Q: What does SevenNet-l3i5 (machine-learned potential) give for RbClF (No. 139)?
A: The shear modulus (Hill average) is 6.95 GPa, the Young's modulus (Hill average) is 18.41 GPa, the elastic constant C11 is 30.09 GPa, the elastic constant C12 is 11.33 GPa, the elastic constant C13 is 7.71 GPa and the elastic constant C33 is 44.05 GPa.